DFT results

Within HSE06 on r2SCAN geometries, an In atom (bonded to 5 O; 3.77 Å from the defect) at an O vacancy (charge 0; the missing O was bonded to 1 Ga and 3 Zn; nearest metals Ga at 1.6 Å, Zn at 1.8 Å, Zn at 1.8 Å, Zn at 3.1 Å and Ga at 3.4 Å) in amorphous InGaZnO4 generated with a cooling rate of 3 K/ps (remark: such values missed their lab check, which had only other elements; a learned potential made the glass) is found to have a ¹¹⁵In nuclear quadrupole coupling constant (C_Q) of 279 MHz.
Within LAK on r2SCAN geometries, an In atom (bonded to 6 O; 3.56 Å from the defect) at interstitial H (charge -1; as H on metal; nearest metals Ga at 1.6 Å, Ga at 2.1 Å, Zn at 2.9 Å, Ga at 3.2 Å and Ga at 3.2 Å) in amorphous oxide with a metal composition of In:Ga:Zn = 2:1:2 (remark: such values missed their lab check, which had only other elements; a learned potential made the glass; usually not the lowest form at this charge; the sign means little, as η is near 1) is found to have a ¹¹⁵In nuclear quadrupole coupling constant (C_Q) of 199 MHz.
An In atom (bonded to 5 O; 2.68 Å from the defect) at an O vacancy (charge +2; the missing O was bonded to 3 In; nearest metals In at 2.3 Å, In at 2.4 Å, In at 2.7 Å, Ga at 3.0 Å and Zn at 3.1 Å) in amorphous oxide with a metal composition of In:Ga:Zn = 4:2:3 was studied in LAK on r2SCAN geometries (remark: such values missed their lab check, which had only other elements; a learned potential made the glass; includes a lasting rearrangement of the glass), where its ¹¹⁵In nuclear quadrupole coupling constant (C_Q) equals 376 MHz.
Within r2SCAN, an In atom (bonded to 5 O; to 6 O without the defect; 2.72 Å from the defect) at interstitial H (charge -1; as a hydroxyl; nearest metals Zn at 2.4 Å, In at 2.6 Å, In at 2.7 Å, In at 2.7 Å and In at 2.8 Å) in amorphous oxide with a metal composition of In:Ga:Zn = 5:1:3 (remark: such values missed their lab check, which had only other elements; a learned potential made the glass; it may ionize in a larger cell; metals trap two of the electrons, and in HSE06 such forms are almost never as stable as charge +1) is found to have a ¹¹⁵In nuclear quadrupole coupling constant (C_Q) of -171 MHz and a ηQ of 0.12.
Within HSE06 on r2SCAN geometries, an In atom (bonded to 6 O; 3.68 Å from the defect) at an O vacancy holding one H (charge -1; as H on metal; the missing O was bonded to 1 In and 2 Ga; nearest metals Ga at 1.9 Å, In at 2.0 Å, Ga at 2.7 Å, Zn at 3.1 Å and Zn at 3.3 Å) in amorphous oxide with a metal composition of In:Ga:Zn = 2:1:1 (remark: such values missed their lab check, which had only other elements; a learned potential made the glass; it may ionize in a larger cell; metals trap two of the electrons, and in HSE06 such forms are almost never as stable as charge +1; the sign means little, as η is near 1) is found to have a ¹¹⁵In nuclear quadrupole coupling constant (C_Q) of 229 MHz.
Within r2SCAN, an In atom (with a share of the trapped electrons; neighbours O at 2.05, 2.08, 2.27, 2.33 and 2.59 Å; nearest metal In at 2.82 Å; 3.59 Å from the defect) at interstitial H (charge -1; as a hydroxyl; nearest metals Zn at 2.2 Å, In at 2.5 Å, In at 2.7 Å, Ga at 3.3 Å and Ga at 3.3 Å) in amorphous In-Ga-Zn oxide (In:Ga:Zn = 3:1:2) (remark: such values missed their lab check, which had only other elements; a learned potential made the glass; the structure isn't a minimum in HSE06; it may ionize in a larger cell; metals trap two of the electrons, and in HSE06 such forms are almost never as stable as charge +1; includes a lasting rearrangement of the glass) is found to have a ¹¹⁵In nuclear quadrupole coupling constant (C_Q) of 240 MHz and a ηQ of 0.75.
An In atom (bonded to 5 O; 3.55 Å from the defect) at an O vacancy (charge 0; the missing O was bonded to 1 In, 1 Ga and 2 Zn; nearest metals Zn at 1.7 Å, In at 1.7 Å, Ga at 2.0 Å, Zn at 2.4 Å and Zn at 3.5 Å) in amorphous oxide with a metal composition of In:Ga:Zn = 2:1:3 was studied in r2SCAN (remark: such values missed their lab check, which had only other elements; a learned potential made the glass; it may ionize in a larger cell; includes a lasting rearrangement of the glass; the sign means little, as η is near 1), where its ¹¹⁵In nuclear quadrupole coupling constant (C_Q) equals 183 MHz and its ηQ equals 0.92.
An In atom (bonded to 5 O at 2.06 to 2.20 Å) in amorphous oxide with a metal composition of In:Ga:Zn = 3:2:1 (quenched, defect-free, sample ID 1) was studied in r2SCAN with semicore states (remark: such values missed their lab check, which had only other elements; a learned potential made the glass; the sign means little, as η is near 1), where its ¹¹⁵In nuclear quadrupole coupling constant (C_Q) equals 124 MHz.
An In atom (bonded to 5 O at 2.08 to 2.29 Å) in a-InGaO (In:Ga = 3:1) (quenched, defect-free, sample ID 1) was studied in HSE06 on r2SCAN geometries (remark: such values missed their lab check, which had only other elements; a learned potential made the glass), where its ¹¹⁵In nuclear quadrupole coupling constant (C_Q) equals -147 MHz.
An In atom (bonded to 6 O at 2.17 to 2.22 Å) in amorphous oxide with a metal composition of In:Ga:Zn = 2:2:1 (quenched, defect-free, sample ID 7) was studied in r2SCAN (remark: such values missed their lab check, which had only other elements; a learned potential made the glass), where its ¹¹⁵In nuclear quadrupole coupling constant (C_Q) equals -56 MHz and its ηQ equals 0.85.
Within r2SCAN, an In atom (bonded to 6 O; 3.66 Å from the defect) at an O vacancy (charge +2; the missing O was bonded to 2 In, 1 Ga and 1 Zn; nearest metals Zn at 1.9 Å, In at 2.3 Å, In at 2.5 Å, Ga at 2.5 Å and Ga at 3.6 Å) in amorphous oxide with a metal composition of In:Ga:Zn = 10:1:1 (remark: such values missed their lab check, which had only other elements; a learned potential made the glass) is found to have a ¹¹⁵In nuclear quadrupole coupling constant (C_Q) of -185 MHz and a ηQ of 0.19.
Within r2SCAN, an In atom (neighbours O at 2.04, 2.11, 2.11, 2.14 and 2.17 Å; nearest metal In at 3.10 Å; 2.07 Å from the defect) at an O vacancy (charge +2; the missing O was bonded to 3 In; nearest metals In at 2.1 Å, In at 2.1 Å, In at 2.3 Å, In at 3.5 Å and In at 3.6 Å) in In2O3 in the amorphous phase (remark: such values missed their lab check, which had only other elements; a learned potential made the glass; includes a lasting rearrangement of the glass) is found to have a ¹¹⁵In nuclear quadrupole coupling constant (C_Q) of 186 MHz and a ηQ of 0.58.
An In atom (bonded to 5 O at 2.13 to 2.18 Å) in amorphous oxide with a metal composition of In:Ga:Zn = 2:3:1 (quenched, defect-free, sample ID 1) was studied in HSE06 on r2SCAN geometries (remark: such values missed their lab check, which had only other elements; a learned potential made the glass), where its ¹¹⁵In nuclear quadrupole coupling constant (C_Q) equals -160 MHz.
Within r2SCAN with semicore states, an In atom (bonded to 5 O at 2.05 to 2.18 Å) in a-InZnO (In:Zn = 1:3) (quenched, defect-free, sample ID 3) (remark: such values missed their lab check, which had only other elements; a learned potential made the glass) is found to have a ¹¹⁵In nuclear quadrupole coupling constant (C_Q) of 129 MHz.
Within r2SCAN, an In atom (bonded to 5 O and 1 H; to 6 O without the defect; 1.97 Å from the defect) at an O vacancy holding one H (charge +1; as H on metal; the missing O was bonded to 1 In and 2 Ga; nearest metals Ga at 1.8 Å, In at 2.0 Å, Ga at 2.7 Å, Ga at 3.0 Å and In at 3.2 Å) in a-InGaO (In:Ga = 1:1) (remark: such values missed their lab check, which had only other elements; a learned potential made the glass) is found to have a ¹¹⁵In nuclear quadrupole coupling constant (C_Q) of 180 MHz and a ηQ of 0.82.
An In atom (bonded to 6 O; 2.71 Å from the defect) at an O vacancy holding one H (charge +1; as H on metal; the missing O was bonded to 2 In and 2 Zn; nearest metals Zn at 2.2 Å, In at 2.2 Å, Zn at 2.6 Å, Zn at 2.6 Å and In at 2.7 Å) in amorphous oxide with a metal composition of In:Ga:Zn = 5:1:6 was studied in HSE06 on r2SCAN geometries (remark: such values missed their lab check, which had only other elements; a learned potential made the glass; the sign means little, as η is near 1), where its ¹¹⁵In nuclear quadrupole coupling constant (C_Q) equals 294 MHz.
Within LAK on r2SCAN geometries, an In atom (with a share of the trapped electrons; neighbours O at 2.10, 2.16, 2.28 and 2.45 Å; nearest metal Ga at 2.55 Å; 4.36 Å from the defect) at an O vacancy holding one H (charge -1; as H on metal; the missing O was bonded to 1 In, 1 Ga and 1 Zn; nearest metals In at 2.0 Å, Zn at 2.1 Å, Ga at 2.6 Å, Ga at 3.2 Å and Zn at 3.5 Å) in amorphous oxide with a metal composition of In:Ga:Zn = 1:2:1 (remark: such values missed their lab check, which had only other elements; a learned potential made the glass; metals trap two of the electrons, and in HSE06 such forms are almost never as stable as charge +1; includes a lasting rearrangement of the glass) is found to have a ¹¹⁵In nuclear quadrupole coupling constant (C_Q) of -386 MHz and a ηQ of 0.51.
Within LAK on r2SCAN geometries, an In atom (bonded to 5 O; 3.42 Å from the defect) at an O vacancy holding one H (charge -1; as H on metal; the missing O was bonded to 4 Zn; nearest metals Zn at 1.8 Å, Zn at 1.9 Å, Zn at 2.1 Å, Zn at 2.7 Å and Zn at 3.1 Å) in a-InZnO (In:Zn = 1:5) (remark: such values missed their lab check, which had only other elements; a learned potential made the glass; it may ionize in a larger cell; metals trap two of the electrons, and in HSE06 such forms are almost never as stable as charge +1) is found to have a ¹¹⁵In nuclear quadrupole coupling constant (C_Q) of 177 MHz.
Within HSE06 on r2SCAN geometries, an In atom (bonded to 6 O at 2.06 to 2.34 Å) in amorphous oxide with a metal composition of In:Ga:Zn = 1:1:4 (quenched, defect-free, sample ID 4) (remark: such values missed their lab check, which had only other elements; a learned potential made the glass) is found to have a ¹¹⁵In nuclear quadrupole coupling constant (C_Q) of -266 MHz.
An In atom (neighbours O at 2.06, 2.08, 2.12, 2.12 and 2.62 Å; nearest metal Zn at 3.00 Å; 2.59 Å from the defect) at an O vacancy (charge +2; the missing O was bonded to 2 In and 1 Zn; nearest metals In at 2.6 Å, In at 2.6 Å, Zn at 2.9 Å, Ga at 3.1 Å and In at 3.5 Å) in amorphous In-Ga-Zn oxide (In:Ga:Zn = 3:1:1) was studied in HSE06 on r2SCAN geometries (remark: such values missed their lab check, which had only other elements; a learned potential made the glass; includes a lasting rearrangement of the glass), where its ¹¹⁵In nuclear quadrupole coupling constant (C_Q) equals 450 MHz and its ηQ equals 0.27.
Within HSE06 on r2SCAN geometries, an In atom (bonded to 6 O; 3.35 Å from the defect) at an O vacancy holding two H (charge 0; as two H on metals; the missing O was bonded to 2 In and 1 Zn; nearest metals Zn at 1.9 Å, In at 2.0 Å, In at 2.1 Å, In at 3.1 Å and In at 3.4 Å) in a-InZnO (In:Zn = 1:1) (remark: such values missed their lab check, which had only other elements; a learned potential made the glass; includes a lasting rearrangement of the glass) is found to have a ¹¹⁵In nuclear quadrupole coupling constant (C_Q) of -167 MHz.
An In atom (bonded to 5 O at 2.06 to 2.43 Å) in a-InZnO (In:Zn = 5:1) (quenched, defect-free, sample ID 2) was studied in r2SCAN (remark: such values missed their lab check, which had only other elements; a learned potential made the glass; the sign means little, as η is near 1), where its ¹¹⁵In nuclear quadrupole coupling constant (C_Q) equals -274 MHz and its ηQ equals 0.93.